In substituted at the W position in non-crystalline Ni$_{55}$W$_{45}$, mean over sites by RPBE on r2SCAN geometries (remark: not checked against measurements; a learned potential made the glass; some hops end in hardly any well; only 1 site gave a value; sites were chosen for an easy hop of the host's atom) → migration barrier into a neighboring W vacancy 0.16 eV
Na substituted at the W position in non-crystalline W$_{50}$Si$_{20}$N$_{30}$, mean over sites by RPBE on r2SCAN geometries (remark: not checked against measurements; a learned potential made the glass; only 1 site gave a value; sites were chosen for an easy hop of the host's atom) → migration barrier into a neighboring W vacancy 0.72 eV